Compound; Space group; System; Method; Result
Ta₂Zn₃Pt₃; Pmc2₁; 2 + 2 superlattice; HISS; average volume per atom 16 Å³/atom
monoclinic MgWO₄; -; -; HSE06; average distance between Mg and its 6 nearest neighbours 2.103 angstrom
Au₂InSn; P6̄m2; 1 + 1 superlattice; MS0; average volume per atom 22 Å³/atom
TiWCoAg; Pm; -; PBEsol; average volume per atom 15 Å³/atom